DFT results

Within DD-PBE0 on HSE06 geometries, Ga substituting for Si complexed with P substituting for Si in alpha-quartz SiO2 in P3_221 (charge -1, spin 1/2, about C1 symmetry, nucleus: O with 1 Si at 1.61 Å and 1 P at 1.69 Å, 1.69 Å from the atom with the most spin) (remark: this charge is never the stable one) is found to have an isotropic ¹⁷O hyperfine coupling a of -157 MHz, an axial ¹⁷O hyperfine coupling b (A∥ = a + 2b) of -28.4 MHz, a quadrupole coupling eQVzz/h of ¹⁷O of -6.17 MHz and a net spin on the atom (in its Voronoi cell) of 0.175 electrons.

Within DD-PBE0 on HSE06 geometries, Sc on Hf's site in monoclinic HfO2 in P21/c (charge 0, spin 1/2, about C1 symmetry, nucleus: O with 3 Hf at 2.03 to 2.16 Å, 2.77 Å from the atom with the most spin) (remark: a lower, rearranged state exists) is found to have an isotropic ¹⁷O hyperfine coupling a of -7.83 MHz, an axial ¹⁷O hyperfine coupling b (A∥ = a + 2b) of -9.45 MHz, a quadrupole coupling eQVzz/h of ¹⁷O of -1.22 MHz and a net spin on the atom (in its Voronoi cell) of 0.054 electrons.